Calculated properties

## Ge<sub>4</sub>Se<sub>3</sub>S (P-1), interstitial Pt, an ordered alloy
r2SCAN+rVV10 results
net atomic charge of Pt from Bader analysis, defect charge state +2: -0.30 e
net atomic charge of Pt from Bader analysis, defect charge state 0: -0.38 e

## rock-salt lead sulfide, substitutional Pt impurity at the Pb site
r2SCAN+rVV10 results
net atomic charge of Pt from Bader analysis, defect charge state +2: 0.60 e
net atomic charge of Pt from Bader analysis, defect charge state 0: 0.31 e
net atomic charge of Pt from Bader analysis, defect charge state -2: -0.26 e

## GaAl<sub>7</sub>N<sub>8</sub> (Cm), substitutional Pt impurity at the Ga site, an ordered alloy
DFT-r2SCAN results
net atomic charge of Pt from Bader analysis, defect charge state -3: -0.66 e

## rutile MgF2 (P42/mnm), interstitial Pt
DFT-r2SCAN results
net atomic charge of Pt from Bader analysis, defect charge state +4: 2.03 e
net atomic charge of Pt from Bader analysis, defect charge state +3: 1.64 e
net atomic charge of Pt from Bader analysis, defect charge state +2: 1.10 e
net atomic charge of Pt from Bader analysis, defect charge state +1: 0.54 e
net atomic charge of Pt from Bader analysis, defect charge state 0: -0.20 e
net atomic charge of Pt from Bader analysis, defect charge state -2: -1.49 e